Simulation summary

With HSE06, we obtain for CdZn5S4Se2 (space group P3m1) (+3.38% shear strain between [11-20] and [1-100]) a computed lowest direct band-gap energy E$_{dir}$ of 1.748 eV, a strain-induced change in total energy of 2.201 meV/atom and a shear stress τ of 0.954 GPa.